Computed values

## 1T-HfSe2 (space group P-3m1)
rVV10 results
volume: 26 Å³ per atom